DFT results

La on Ta's site in amorphous Ta39Al14N47, mean over sites
functional: RPBE on r2SCAN geometries
remark: not checked against measurements; a learned potential made the glass; sites were chosen for an easy hop of the host's atom
barrier to hop into a neighbouring Ta vacancy: 0.94 eV